{"formula": "m-HfO2 (-111) slab in vacuum (P21/c, 6 cation layers)", "case": "bare, doped with 2 N for O and 1 O vacancy per 44 Å² cell, dopants in the outermost cation layer", "xc": "r2SCAN on r2SCAN+rVV10 geometries", "remark": "not checked against measurements", "E_sol (NH3 in, H2O out) [eV per N]": 2.771, "dopant-induced shift in the vacuum-level step ΔE_vac (dopant side minus far side) [eV]": -0.39}
{"formula": "unsupported 6-cation-layer (100) slab cleaved from ferroelectric o-Hf0.5Zr0.5O2 (Pca21)", "case": "polar axis c, Hf and Zr in alternate planes, 1×2 cell, bare, doped with 2 N for O and 1 O vacancy per 51 Å² cell, dopants in the second cation layer at the face with the lower vacuum level before doping", "xc": "one-shot HSE06 on r2SCAN+rVV10 orbitals and geometries", "remark": "not checked against measurements", "E_sol (NH3 in, H2O out) [eV per N]": 2.780}